HSE06 ΔSCF on r2SCAN+rVV10 geometries run on amorphous SiO2 with a surface OH density of 4.1 nm⁻², Hf atom (in C3H9HfNO; bonded to O and N, and to 2 O of the surface) of the adsorbed product of the step (O)2Hf(NEtMe)2* + H2O → (O)2Hf(NEtMe)(OH)* + HNEtMe (earlier: Hf(NEtMe)4 binds at O-H and loses NEtMe as HNEtMe, then the grafted group loses NEtMe as HNEtMe to another O-H), adsorbate coverage of 0.69 per nm² (remark: its lab check passed, but had no case like this; one small patch, and a learned potential made the glass; the surface is metastable, as it has a lower form; its calibration, in a metal, may not carry over; the product may have lower forms; less sure for a transition metal in a compound) finished: Hf 4f7/2 core-level binding energy (CLBE, from the surface's pre-adsorption vacuum level, aligned to one measured peak) = 22.12 eV